Simulation summary

1. bare Ru(0001), surface Ru atom (bonded to 9 Ru, and to Ti of the adsorbate; level with the adsorbate-free surface's top heavy atom) beside the adsorbed product of the step TiCl4 → TiCl3* + Cl*, coverage 0.99 per nm²: r2SCAN+rVV10 (remark: the product may have lower forms) shortest bond length Ru-Ru 2.59 Å, longest bond length Ru-Ru 2.73 Å, bond length Ru-Ti (to the adsorbate) 2.17 Å